Compound & System & Functional & Remark & Result \\
\hline
amorphous In-Zn oxide (In:Zn = 1:3) & Zn atom (bonded to 4 O at 1.92 to 2.04 Å) (the lower in coupling of 2 such), defect-free, quenched sample 7 & HSE06 on r2SCAN geometries & such values missed their lab check; a learned potential made the glass & C_Q(⁶⁷Zn) -19.0 MHz \\
non-crystalline In–Ga–Zn oxide with [In]:[Ga]:[Zn] = 1:3:6 & Zn atom (bonded to 5 O at 1.94 to 2.28 Å), defect-free, quenched sample 5 & HSE06 on r2SCAN geometries & such values missed their lab check; a learned potential made the glass & C_Q(⁶⁷Zn) -20.7 MHz \\
amorphous phase of InGaZnO₄ (3 K/ps quench) & Zn atom (bonded to 4 O; 3.60 Å from the defect) at an O vacancy (charge +2; the missing O was bonded to 3 Ga; nearest metals Ga at 1.6 Å, Ga at 2.1 Å, Ga at 2.7 Å, Ga at 2.7 Å and In at 3.2 Å) & HSE06 on r2SCAN geometries & such values missed their lab check; a learned potential made the glass; includes a lasting rearrangement of the glass & C_Q(⁶⁷Zn) -13.7 MHz \\
indium zinc oxide (amorphous, 1 In per 5 Zn) & Zn atom (bonded to 4 O; 3.61 Å from the defect) at an O vacancy holding two H (charge +2; as one H on metal and a hydroxyl; the missing O was bonded to 2 In and 2 Zn; nearest metals Zn at 1.9 Å, Zn at 1.9 Å, In at 2.6 Å, In at 2.9 Å and Zn at 3.3 Å) & LAK on r2SCAN geometries & such values missed their lab check; a learned potential made the glass & C_Q(⁶⁷Zn) -10.6 MHz \\
indium zinc oxide (amorphous, 1 In per 2 Zn) & Zn atom (neighbours O at 1.89, 2.01, 2.02 and 2.03 Å; nearest metal Zn at 2.72 Å; 2.65 Å from the defect) at an O vacancy (charge +2; the missing O was bonded to 1 In and 3 Zn; nearest metals Zn at 1.9 Å, Zn at 2.3 Å, In at 2.3 Å, Zn at 2.6 Å and Zn at 2.9 Å) & HSE06 on r2SCAN geometries & such values missed their lab check; a learned potential made the glass & C_Q(⁶⁷Zn) 32.4 MHz; EFG tensor asymmetry 0.48 \\
gallium zinc oxide (amorphous, 1 Ga per 5 Zn) & Zn atom (bonded to 4 O; 3.61 Å from the defect) at an O vacancy (charge +2; the missing O was bonded to 1 Ga and 2 Zn; nearest metals Zn at 2.2 Å, Zn at 2.3 Å, Ga at 2.7 Å, Ga at 3.1 Å and Zn at 3.3 Å) & LAK on r2SCAN geometries & such values missed their lab check; a learned potential made the glass; includes a lasting rearrangement of the glass & C_Q(⁶⁷Zn) 26.8 MHz \\
amorphous In-Ga-Zn oxide (In:Ga:Zn = 5:1:3) & Zn atom (bonded to 4 O; 3.04 Å from the defect) at interstitial H (charge +1; as a hydroxyl; nearest metals Zn at 2.3 Å, Zn at 2.4 Å, Zn at 2.6 Å, In at 2.8 Å and Zn at 3.0 Å) & LAK on r2SCAN geometries & such values missed their lab check; a learned potential made the glass; the sign means little, as η is near 1 & C_Q(⁶⁷Zn) -13.8 MHz \\
amorphous Ga-Zn oxide (Ga:Zn = 1:2) & Zn atom (neighbours O at 1.95, 1.98 and 2.03 Å; H at 1.63 Å; nearest metal Zn at 3.07 Å; 1.63 Å from the defect) at an O vacancy holding one H (charge -1; as H on metal; the missing O was bonded to 1 Ga and 3 Zn; nearest metals Zn at 1.8 Å, Zn at 1.9 Å, Ga at 2.3 Å, Zn at 2.4 Å and Zn at 3.3 Å) & HSE06 on r2SCAN geometries & such values missed their lab check; a learned potential made the glass; metals trap two of the electrons, and in HSE06 such forms are almost never as stable as charge +1; includes a lasting rearrangement of the glass; the sign means little, as η is near 1 & C_Q(⁶⁷Zn) 16.1 MHz; EFG tensor asymmetry 0.90 \\
non-crystalline In–Ga–Zn oxide with [In]:[Ga]:[Zn] = 2:1:3 & Zn atom (bonded to 4 O; 3.62 Å from the defect) at an O vacancy holding one H (charge -1; as H on metal; the missing O was bonded to 2 In and 2 Zn; nearest metals Zn at 1.8 Å, Zn at 1.9 Å, In at 2.4 Å, In at 3.1 Å and Zn at 3.5 Å) & r2SCAN & such values missed their lab check; a learned potential made the glass; the structure isn't a minimum in HSE06; it may ionize in a larger cell; metals trap two of the electrons, and in HSE06 such forms are almost never as stable as charge +1 & C_Q(⁶⁷Zn) 19.8 MHz; EFG tensor asymmetry 0.70 \\
non-crystalline In–Ga–Zn oxide with [In]:[Ga]:[Zn] = 1:1:2 & Zn atom (bonded to 4 O; 3.83 Å from the defect) at an O vacancy (charge +2; the missing O was bonded to 2 In and 2 Zn; nearest metals Zn at 1.8 Å, In at 2.3 Å, In at 2.3 Å, Zn at 2.8 Å and Ga at 3.3 Å) & HSE06 on r2SCAN geometries & such values missed their lab check; a learned potential made the glass & C_Q(⁶⁷Zn) 6.5 MHz \\
gallium zinc oxide (amorphous, 2 Ga per 1 Zn) & Zn atom (bonded to 4 O; 3.27 Å from the defect) at an O vacancy (charge 0; the missing O was bonded to 2 Ga and 1 Zn; nearest metals Ga at 1.5 Å, Ga at 1.6 Å, Zn at 3.3 Å, Ga at 3.3 Å and Ga at 3.5 Å) & r2SCAN & such values missed their lab check; a learned potential made the glass & C_Q(⁶⁷Zn) 19.0 MHz; EFG tensor asymmetry 0.48 \\
amorphous In-Ga-Zn oxide (In:Ga:Zn = 5:1:6) & Zn atom (bonded to 4 O; 3.77 Å from the defect) at an O vacancy holding one H (charge +1; as H on metal; the missing O was bonded to 2 In and 2 Zn; nearest metals Zn at 1.7 Å, In at 2.0 Å, In at 2.6 Å, Zn at 2.8 Å and Zn at 3.0 Å) & LAK on r2SCAN geometries & such values missed their lab check; a learned potential made the glass; the sign means little, as η is near 1 & C_Q(⁶⁷Zn) -12.1 MHz \\